Crystal	Space group	Case	Method	Remark	Result
trigonal Ag3PO4	#164	-	rVV10	without LO-TO splitting	highest phonon wavenumber at q = 0 (without LO–TO splitting) 920 1/cm
cubic RbTaF6 (rubidium tantalum fluoride)	#225	-	DFT-PBEsol	-	ΔHf -3.3 eV per atom
monoclinic Cs2RbKClF3	#6	-	PBEsol+D3(BJ)	-	mean atomic volume 26 A^3/atom
hexagonal intermetallic Au3Zn	#194	-	DFT-PBEsol	-	D(E) averaged from about 0.2 eV below to about 0.2 eV above EF 0.296 states/eV per atom
Pd9AlIn2	Immm	-	AM05	doubtful: it includes the strain energy of another functional's geometry	ΔHf -0.5 eV per atom
Mg5S3Se2	Cm	+2.4% biaxial strain in the (001) plane	DFT-r2SCAN	without LO-TO splitting	highest phonon wavenumber at q = 0 (without LO–TO splitting) 353 1/cm
rhombohedral Mg2Hg3OTe4	#160	-	MACE-MPA-0 (machine-learned potential)	-	frequency of the lowest Γ-point optical mode (negative values denote imaginary frequencies) -114.2 1/cm
hexagonal ScMo2B6 (scandium molybdenum boride)	#191	-	DFT-PBEsol	-	elastic modulus C33 368.2 GPa; elastic modulus C44 224.4 GPa; Voigt-Reuss-Hill Poisson ratio ν_VRH 0.219; polycrystalline longitudinal sound velocity 9.277 km s⁻¹; polycrystalline transverse sound velocity 5.562 km s⁻¹; Debye characteristic temperature from elastic data 887.4 K
tetragonal intermetallic Ti3VIn2	#123	under 10 GPa pressure	PET-OMat-S (machine-learned potential)	-	frequency of the lowest Γ-point optical mode (negative values denote imaginary frequencies) 93.13 1/cm
tetragonal ordered CdS0.2Te0.8	#82	sheared by +3.38% between the [001] and [110] axes	DFT-HSE06	-	computed band gap 1.5 eV
tetragonal intermetallic Co4Rh	#87	(001) biaxial strain, ε = +1%	DFT-PBEsol	-	frequency of the lowest Γ-point optical mode (negative values denote imaginary frequencies) 162.9 1/cm
tetragonal intermetallic CrRh4	#87	under uniaxial strain of +0.5% in the [100] direction	r2SCAN+rVV10	-	magnetic moment per atom 0.3 μB/atom